First-principles data

clean (010)-oriented NiSi surface (Pnma convention, b shorter than a and c), surface Ni atom (bonded to 5 Si, and to 2 C of the adsorbate; 0.1 Å above the adsorbate-free surface's top heavy atom) beside reacted Pt(MeCp)Me3 (split into C2H6Pt (on Ni and Si), C6H7 (on Ni and Si) and CH3 (on Si)), adsorbed at a surface density of 0.89 × 10¹⁴ per cm²; r²SCAN ΔSCF on r²SCAN+rVV10 geometries (remark: its lab check passed, but had no case like this; the thin slab distorts; the surface is metastable, as it has a lower form; other products may be lower); core-level Ni 2p3/2 binding-energy shift (relative to the substrate's own line): -0.92 eV; initial-state part of the Ni 2p3/2 shift (relative to the substrate's own line): -0.62 eV; final-state (screening) part of the Ni 2p3/2 shift (relative to the substrate's own line): -0.30 eV